Si0.5Ge0.5(100) with OH on the Si atom and H on the Ge atom of every dimer, alternating sides along the row, band of the Si-O stretch of OH bonded to Si (mixed with the bend of OH bonded to Si; motion of the slab's own bonds; the lower in wavenumber of 2 such; 3 modes per cell) at the reacting site before the step O-H* + MoO2Cl2 → O-MoO2Cl* + HCl, A_cell = 1.2 nm² by rev-vdW-DF2 (remark: one random arrangement of the alloy) -> d_avg of the bonds involved in the stretching mode 1.677 angstrom
amorphous SiO2 with a surface OH density of 4.1 nm⁻², band of the O-C stretch of CH3 bonded to O (3 modes per cell) at the reacting site after the step O-H* + Si(nPr)(OMe)3 → O-Si(nPr)(OMe)2* + MeOH, A_cell = 1.5 nm² by PBEsol (remark: one small patch, and a learned potential made the glass; another conformer than in r2SCAN+rVV10; the product may have lower forms) -> d_avg of the bonds involved in the stretching mode 1.435 angstrom
Si(100)-(2×1), with one H on each dimer atom, band of the symmetric Si-C stretch of CH3 bonded to Si (mixed with the bend of SiH bonded to three Si; one mode per cell) at the reacting site after the step Si-H* + SiMe3Cl → Si-SiMe3* + HCl, 1.2 nm² cell by r2SCAN+rVV10 (remark: the product may have lower forms) -> d_avg of the bonds involved in the stretching mode 1.873 angstrom, k∥ (Cartesian, interatomic, along the bond) 14.1 eV/Å², fraction of the band's vibrational character from the assigned motion 54 %
hydroxylated monoclinic HfO2(-111), with 2.3 terminal OH and 2.3 bridging OH per nm², band of the Si-N stretch of N bonded to two C, Hf and Si (mixed with the symmetric Si-C stretch of CH3 bonded to Si; one mode per cell) at the reacting site after the step O-H* + SiMe2(NMe2)2 → O-SiMe2(NMe2)* + HNMe2, 1.3 nm² cell by PBEsol (remark: the product may have lower forms) -> d_avg of the bonds involved in the stretching mode 1.830 angstrom
Ru(0001) surface with a (2×2) overlayer of O in hcp hollows at 0.25 ML coverage, band of the symmetric Ru-O stretch of O bonded to Mo and two Ru (one mode per cell) at the reacting site after the step MoO2Cl2 → MoO2Cl* + Cl*, A_cell = 1.0 nm² by rev-vdW-DF2 (remark: the product may have lower forms) -> d_avg of the bonds involved in the stretching mode 2.118 angstrom
β-Si3N4(10-10) with NH2 and NH coverages of 4.5 and 4.5 nm⁻², band of the Si-N stretch of NH bonded to Hf and Si (mixed with the Si-N stretch of NH2 bonded to Si; one mode per cell) at the reacting site after the step N-H* + HfCl4 → N-HfCl3* + HCl, A_cell = 1.3 nm² by r2SCAN+rVV10 (remark: the product may have lower forms) -> d_avg of the bonds involved in the stretching mode 1.708 angstrom, k∥ (Cartesian, interatomic, along the bond) 19.7 eV/Å², fraction of the band's vibrational character from the assigned motion 47 %
hydroxylated α-Al2O3(0001), with 15.3 bridging OH per nm², band of the antisymmetric Hf-O stretch of OH bonded to Hf (the lower in wavenumber of 2 such; one mode per cell) at the reacting site before the step O-H* + O-Hf(OH)3* → (O)2Hf(OH)2* + H2O (earlier: HfCl4 binds at O-H and loses Cl as HCl, then H2O replaces the grafted group's Cl with OH, releasing HCl (three times)), 1.4 nm² cell by r2SCAN+rVV10 -> d_avg of the bonds involved in the stretching mode 2.020 angstrom, k∥ (Cartesian, interatomic, along the bond) 14.1 eV/Å²
amorphous InGaZnO4 with 6.9 OH per nm², band of the Si-H stretch of SiH3 bonded to O (the 3rd highest in wavenumber of 3 such; one mode per cell) at the reacting site before the step O-SiH3* + H2O → O-SiH2(OH)* + H2 (earlier: SiH3(NiPr2) binds at O-H and loses NiPr2 as HNiPr2), 1.2 nm² cell by PBEsol (remark: one small patch, and a learned potential made the glass) -> d_avg of the bonds involved in the stretching mode 1.517 angstrom
Ge(100)-2×1 saturated with one OH and one H per dimer (OH groups aligned on one side of the row), band of the C-C stretch of CH3 bonded to C (mixed with the N-C stretch of CH3 bonded to N; N-C stretch of CH2 bonded to C and N; the 2nd highest in wavenumber of 3 such; one mode per cell) at the reacting site after the step O-H* + Hf(NEtMe)4 → O-Hf(NEtMe)3* + HNEtMe, A_cell = 1.3 nm² by rev-vdW-DF2 (remark: the product may have lower forms) -> d_avg of the bonds involved in the stretching mode 1.530 angstrom
bare Ir(111), band of the antisymmetric C-H stretch of CH3 bonded to N (the highest in wavenumber of 3 such; one mode per cell) at the reacting site after the step Hf(NMe2)4 → Hf(NMe2)3* + NMe2*, 1.0 nm² cell by rev-vdW-DF2 (remark: the product may have lower forms) -> d_avg of the bonds involved in the stretching mode 1.097 angstrom
GaN(10-10) surface with each top-layer Ga capped by one NH2 and each top-layer N by one H, band of the Ga-N stretch of NH2 bonded to Ga and Hf (mixed with the Ga-N stretch of NH bonded to Ga and Hf; Hf-N stretch of NH bonded to Ga and Hf; one mode per cell) at the reacting site after the step N-H* + HfCl4 → N-HfCl3* + HCl, A_cell = 1.0 nm² by r2SCAN+rVV10 (remark: the product may have lower forms) -> d_avg of the bonds involved in the stretching mode 1.971 angstrom, k∥ (Cartesian, interatomic, along the bond) 7.7 eV/Å², fraction of the band's vibrational character from the assigned motion 37 %
OH-functionalized 4H-SiC(0001) with one group per top-layer Si atom, band of the Si-O stretch of OH bonded to Si (the higher in wavenumber of 2 such; one mode per cell), A_cell = 1.0 nm² by r2SCAN+rVV10 (remark: an idealized termination) -> d_avg of the bonds involved in the stretching mode 1.654 angstrom, k∥ (Cartesian, interatomic, along the bond) 23.5 eV/Å²
pristine Mo(110) slab, band of the antisymmetric Mo-N stretch of NH bonded to three Mo (the lower in wavenumber of 2 such; one mode per cell) at the reacting site after the step NH2* → NH* + H* (earlier: NH2 is adsorbed alone), A_cell = 1.1 nm² by rev-vdW-DF2 (remark: the product may have lower forms) -> d_avg of the bonds involved in the stretching mode 2.110 angstrom